DFT results

PET-OMat-S (machine-learned potential) gives Hf3As2S3 (P-62m) a cell volume per atom of 21 Å^3/atom.